With ωB97M-V/SMD//B3LYP-D4 with no outer waters, we obtain for [Hf(H3SiO4)(OH)3(H2O)2] in water (distorted octahedral, singlet, ligand bound by 1 O, protonated at O ×3; ligand, in any protonation state: silicate) a Hf–O(ligand) Wiberg bond index of 0.63, a minimum hafnium–hydroxide Wiberg bond index of 0.74, a maximum hafnium–hydroxide bond order (Wiberg) of 0.84, a lowest Hf–OH2 Wiberg bond index of 0.29 and a max. WBI(Hf–OH2) of 0.31.
With ωB97M-V/SMD//B3LYP-D4 with no outer waters, we obtain for [Hf(NO3)(OH)3(H2O)3] in water (capped octahedral, singlet, ligand bound by 1 O; ligand, in any protonation state: nitrate) a Hf–O(ligand) Wiberg bond index of 0.31, a bond order between hafnium and coordinated OH⁻ from Wiberg analysis of 0.78, a lowest Hf–OH2 Wiberg bond index of 0.31 and a max. WBI(Hf–OH2) of 0.34.